Computed values

CsYTe₃O₈ in No. 148
functional: DFT-r2SCAN
mean Bader basin volume (Cs): 35.8 Å³
mean Bader basin volume (Y): 12.7 Å³
mean Bader basin volume (Te): 17.0 Å³
mean Bader basin volume (O): 15.9 Å³

Au5In4 in C2/m
functional: DFT-r2SCAN
mean Bader basin volume (Au): 22.5 Å³
mean Bader basin volume (In): 18.1 Å³

LaPt₄Bi₁₂ in No. 204
functional: r²SCAN+rVV10
mean Bader basin volume (La): 26.9 Å³
mean Bader basin volume (Pt): 24.2 Å³
mean Bader basin volume (Bi): 30.4 Å³

GdSn₃ in No. 221
functional: DFT-r2SCAN
mean Bader basin volume (Gd): 19.2 Å³
mean Bader basin volume (Sn): 28.3 Å³

Pt9Zn2Ga in P4/mmm
functional: DFT-r2SCAN
mean Bader basin volume (Pt): 16.5 Å³
mean Bader basin volume (Zn): 9.7 Å³
mean Bader basin volume (Ga): 10.2 Å³

TiRuRhPt in Pmmm
functional: DFT-r2SCAN
mean Bader basin volume (Ti): 8.8 Å³
mean Bader basin volume (Ru): 15.2 Å³
mean Bader basin volume (Rh): 15.3 Å³
mean Bader basin volume (Pt): 17.7 Å³

Sr4Ga3Sn in Pmm2
functional: DFT-r2SCAN
mean Bader basin volume (Sr): 23.3 Å³
mean Bader basin volume (Ga): 39.3 Å³
mean Bader basin volume (Sn): 46.5 Å³

Li₃Fe₂Cl₈ in No. 12
functional: r²SCAN+U
mean Bader basin volume (Li): 3.7 Å³
mean Bader basin volume (Fe): 12.2 Å³
mean Bader basin volume (Cl): 30.5 Å³

LaYAu₂ in No. 123
functional: DFT-r2SCAN
mean Bader basin volume (La): 21.6 Å³
mean Bader basin volume (Y): 16.6 Å³
mean Bader basin volume (Au): 30.8 Å³

La₆CN₂F₃ in No. 12
functional: DFT-r2SCAN
mean Bader basin volume (La): 22.7 Å³
mean Bader basin volume (C): 17.9 Å³
mean Bader basin volume (N): 15.0 Å³
mean Bader basin volume (F): 13.5 Å³

YbPdSn₂ in No. 63
functional: DFT-r2SCAN
mean Bader basin volume (Yb): 17.5 Å³
mean Bader basin volume (Pd): 22.1 Å³
mean Bader basin volume (Sn): 25.6 Å³

Fr₃Cu₂Br₇ in No. 139
functional: r²SCAN+rVV10
mean Bader basin volume (Fr): 40.1 Å³
mean Bader basin volume (Cu): 12.1 Å³
mean Bader basin volume (Br): 33.4 Å³

SrRhAgAs in No. 129
functional: DFT-r2SCAN
mean Bader basin volume (Sr): 19.9 Å³
mean Bader basin volume (Rh): 17.6 Å³
mean Bader basin volume (Ag): 28.1 Å³
mean Bader basin volume (As): 24.1 Å³

Sr₂Zn₃Al₅ in No. 72
functional: DFT-r2SCAN
mean Bader basin volume (Sr): 19.1 Å³
mean Bader basin volume (Zn): 24.9 Å³
mean Bader basin volume (Al): 19.0 Å³

Rb₂Ac₂PaS₆ in No. 12
functional: r²SCAN+rVV10
mean Bader basin volume (Rb): 29.7 Å³
mean Bader basin volume (Ac): 25.4 Å³
mean Bader basin volume (Pa): 20.6 Å³
mean Bader basin volume (S): 36.7 Å³

ZrTiAuN in Cmcm
functional: DFT-r2SCAN
mean Bader basin volume (Zr): 13.2 Å³
mean Bader basin volume (Ti): 10.1 Å³
mean Bader basin volume (Au): 23.1 Å³
mean Bader basin volume (N): 12.0 Å³